Task: estimate the r2SCAN meta-GGA result for CsCuRuF6 [C2/c].
Answer: mean Bader charge (Cs) 0.95 e, mean Bader charge (Cu) 1.39 e, mean Bader charge (Ru) 1.85 e and mean Bader charge (F) -0.70 e

Task: estimate the HSE06 hybrid DFT result for rhombohedral LiPbF3 [R3c, no. 161].
Answer: calculated least direct gap 5.67 eV, calculated band gap with spin-orbit coupling 5.30 eV and calculated least direct gap with spin-orbit coupling 5.30 eV